- Sc$_9$Ti$_{11}$Si$_{12}$ (P$\bar{6}$2m): r2SCAN V/N 17.1 A^3/atom
- Cu$_4$SiTe$_4$ (Pnma): r2SCAN V/N 24.0 A^3/atom
- NaTl8YTe6 (I4/m): r2SCAN+rVV10 V/N 31.7 A^3/atom
- V$_4$Os (I4/m): r2SCAN V/N 13.2 A^3/atom
- TiW4C5 (P63/mmc): r2SCAN V/N 10.3 A^3/atom
- NaZr$_4$Al$_3$C$_5$Sb$_2$ (P$\bar{6}$m2): r2SCAN V/N 15.4 A^3/atom
- Ni$_3$Mn$_2$Mo$_3$N$_8$ (Cm): r2SCAN V/N 9.4 A^3/atom
- Fe$_4$Co$_3$Ru (R$\bar{3}$m): r2SCAN V/N 11.9 A^3/atom
- MgVOsIr (F$\bar{4}$3m): r2SCAN V/N 13.9 A^3/atom
- AcNiC$_2$ (Amm2): r2SCAN V/N 15.0 A^3/atom
- BiInTe2 (R-3m): r2SCAN+rVV10 V/N 32.8 A^3/atom
- Li2MgHf2N4 (R-3m): r2SCAN V/N 10.5 A^3/atom
- K2PbZnO4 (Pc): r2SCAN V/N 17.0 A^3/atom
- NaSr$_5$GeSe$_5$ (Pm): r2SCANh V/N 30.2 A^3/atom
- NiPt$_2$B (Pnma): r2SCAN V/N 12.2 A^3/atom
- La$_3$MgRu$_9$Rh$_6$InAs$_{48}$ (R$\bar{3}$): r2SCAN V/N 18.6 A^3/atom